According to r2SCAN+rVV10, Sr<sub>3</sub>Fe<sub>2</sub>O<sub>4</sub>Br<sub>2</sub> (space group #139) (keeping the Sr<sub>3</sub>Fe<sub>2</sub>O<sub>4</sub>Cl<sub>2</sub> lattice) has an electronic density of states near the Fermi level (within about 0.4 eV) of 0.203 states/eV per atom, a spin polarization around the Fermi energy of -62.82 % and a max. atomic spin moment m<sub>s</sub> of 3.428 μB.
At the DFT-LDA level, BaSrCu<sub>3</sub>O<sub>5</sub> (space group #12) (C2/m ordering, 100% unlike pairs) shows an electronic density of states near the Fermi level (within about 0.4 eV) of 0.318 states/eV per atom.